Formula & Case & Theory & Remark & Result \\
\hline
anatase-type TiO$_2$ with Ti-site co-doping by 1 Zn and 2 Sb per 16 formula units & space group C2, fully optimized lattice, most stable atomic arrangement found, axes referred to ideal anatase with a ≤ b & PBEsol on r2SCAN+rVV10 geometries & not checked against measurements & average BEC of Zn along a 2.74 e; average Zn Born charge Z* parallel to b 2.74 e; average Born effective charge of Zn along the c axis 2.62 e; average BEC of O along a -2.94 e; average O Born charge Z* parallel to b -2.94 e; average Born effective charge of O along the c axis -2.63 e \\
amorphous SiO2 with 4.1 OH per nm² & band of the Ru-C stretch of CH bonded to two C and Ru (the higher in wavenumber of 2 such; 2 modes per cell) at the reacting site before the step O-H* + O-Ru(EtCp)* → (O)2Ru* + EtCpH (earlier: Ru(EtCp)(dmpd) binds at O-H and loses dmpd as Hdmpd; dmpd = 2,4-dimethylpentadienyl), 1.5 nm² cell & PBEsol & one small patch, and a learned potential made the glass & average length of the stretching bonds 2.084 Å \\
Pd impurity in the Σ17 (410)/[001] symmetrical tilt grain boundary of fcc Cu & solute coverage of one atom per 0.79 nm² & RPBE & the same calculation in r2SCAN missed its lab check & segregation energy at the preferred site with respect to the substitutional position in bulk Cu (negative = exothermic) -0.37 eV \\
uncovered Ru(0001) substrate & one impact of a neutral 25 eV Ar atom, impacting along the normal, in-plane distances 0.77 Å from the uppermost Ru and 1.30 Å from an Ru 2.0 Å below the top, at 0 K & r2SCAN molecular dynamics & one trajectory, not a mean & final KE of the retained atoms (t = 304 fs) 4.25 eV; potential energy change at the end of the simulation (304 fs) 5.61 eV; dissipated energy E$_{diss}$ from damping that mimics the surrounding solid (end of run, 304 fs) 3.76 eV \\